Calculated properties

monoclinic CsCuI4 [Cm, No. 8] was studied in r2SCAN+rVV10, where its lowest optical vibration at Γ equals 32 cm⁻¹ and its highest vibration at Γ, without the longitudinal shift equals 177 cm⁻¹.